* C substituting for Si at the Σ5 (310)[001] symmetric tilt grain boundary in fluorite NiSi2, one solute atom per 0.92 nm²: r2SCAN (remark: not checked against measurements) segregation energy from its most stable form, off the lattice sites beside an empty Si site, in bulk NiSi2 (negative if bound) (most stable site) -2.12 eV